At the r²SCAN level, a (10-10)-oriented η-MgZn2 surface (space group P6_3/mmc) (thickness t = 8.9 Å) shows a surface energy of 0.90 J m-2.

At the PBE level, a (001)-oriented MgTiO3 surface (space group C2/m) (thickness t = 12.7 Å) shows an ionization potential of 6.64 eV.

At the PBE+D3(BJ) level, a sheet of PbSnO2 (space group P4/nmm) (3 layers) (remark: doubtful) shows an EA of 2.49 eV.

At the HSE03 level, In4SbAs2P (space group P-42m) (remark: doubtful: it includes the strain energy of another functional's geometry) shows an excess enthalpy over a mechanical mixture of P-43m In4As3P and P-43m In4Sb3P of 14.25 meV per atom.